{"compound": "amorphous Be0.6Ti0.4O1.4 on GaN", "method": "dielectric-dependent PBE0", "remark": "a learned potential made the glass", "calculated Eg of the dielectric [eV]": 5.262}
{"compound": "gallium nitride/a-Ga0.7Sc0.3O1.5 interface", "method": "dielectric-dependent PBE0", "remark": "a learned potential made the glass", "calculated Eg of the dielectric [eV]": 5.140}
{"compound": "silicon/a-Si0.8Al0.2O1.63N0.18 interface", "method": "dielectric-dependent PBE0", "remark": "a learned potential made the glass; this method failed its lab check", "calculated Eg of the dielectric [eV]": 8.224}
{"compound": "1L-WS2/a-Zr0.6Si0.4O2 interface", "method": "dielectric-dependent PBE0", "remark": "a learned potential made the glass; this method failed its lab check", "calculated Eg of the dielectric [eV]": 6.727}